Calculated properties

| formula | space group | case | theory | result | measured |
|---|---|---|---|---|---|
| Co28Al14Si28S | P3 | no spin | r2SCAN | density ρ 5.56 g cm⁻³; cohesion energy 4.86 eV per atom; Fermi-level density of states 0.203 per eV per atom | - |
| K16Na16ThO3(TeO3)15 | P3 | no spin | r2SCAN | density ρ 3.76 g cm⁻³; cohesion energy 3.81 eV per atom | - |
| ZnPd3P16F48 | F-43m | - | r²SCAN+rVV10 | density ρ 2.81 g cm⁻³; ΔE vs. competing phases 101 meV atom⁻¹; cohesion energy 4.06 eV per atom; Fermi-level density of states 0.22 per eV per atom | - |
| inverse trirutile Cr2WO6 | P42/mnm | - | r²SCAN+rVV10 | density ρ 6.90 g cm⁻³; ΔE vs. competing phases -24 meV atom⁻¹; cohesion energy 6.11 eV per atom | density 6680 kg/m³ |
| NiMn2S4 | Fd-3m | - | r2SCAN | density ρ 4.18 g cm⁻³; ΔE vs. competing phases 3 meV atom⁻¹; cohesion energy 4.10 eV per atom; Fermi-level density of states 0.36 per eV per atom | - |
| SrAcZn2 | Fm-3m | - | r2SCAN | density ρ 6.28 g cm⁻³; ΔE vs. competing phases 11 meV atom⁻¹; cohesion energy 2.30 eV per atom; Fermi-level density of states 0.56 per eV per atom | - |
| yttrium disilicide | I4/mmm | - | r2SCAN | density ρ 4.20 g cm⁻³; ΔE vs. competing phases 367 meV atom⁻¹; cohesion energy 4.76 eV per atom; Fermi-level density of states 0.47 per eV per atom | YSi2 (α): density 4.52 g/cm³ (X-ray) |
| Nd8AlCr7O24 | P-1 | - | r²SCAN+U | density ρ 7.00 g cm⁻³; ΔE vs. competing phases 4 meV atom⁻¹ | - |
| tricopper silicide | P6_3/mmc | - | r2SCAN | density ρ 7.80 g cm⁻³; ΔE vs. competing phases 24 meV atom⁻¹; cohesion energy 4.14 eV per atom; Fermi-level density of states 0.25 per eV per atom | - |
| ScIn3S6 | I41/amd | - | r²SCAN+rVV10 | density ρ 4.13 g cm⁻³; ΔE vs. competing phases 26 meV atom⁻¹; cohesion energy 4.17 eV per atom | - |
| Li5Fe3Ti2O10 | P-1 | - | r²SCAN+U | density ρ 4.10 g cm⁻³; ΔE vs. competing phases 35 meV atom⁻¹ | - |
| MnGaF5 | C2/c | - | r²SCAN+rVV10 | density ρ 4.16 g cm⁻³; ΔE vs. competing phases 18 meV atom⁻¹; cohesion energy 4.47 eV per atom | MnGaF5 (α, MnCrF5 type, Cmmm): density 4.09 g/cm³ (297 K) |